Calculated properties

Compound	Symmetry	System	Theory	N(E) within ~0.2 eV of E_F [states/eV per atom]
(110)-oriented Mn1 Ta1 surface	Pm-3m, no. 221	10.7 Å slab	GGA-PBEsol	0.898